platinum silicide PtSi (space group #62), fixed NiSi cell
functional: PBEsol
average nearest-neighbour interatomic distance: 2.301 Å
average distance from the Pt site to its 10 nearest neighbors: 2.465 Å

NbSi$_4$C$_5$ (space group #156)
functional: PBEsol
density of electronic states g(E) within roughly 0.2 eV on either side of the Fermi level: 0.322 states/eV per atom

MgPtAgGa intermetallic (space group #216), at a pressure of 4 GPa
functional: PBE
computed bandgap: 0.00 eV

hafnium zirconium oxide HfZrO$_4$ (space group #7), uniaxial [010] strain of +1.6%
functional: SCAN
harmonic mean of the directional hole effective masses: 2.086 m_e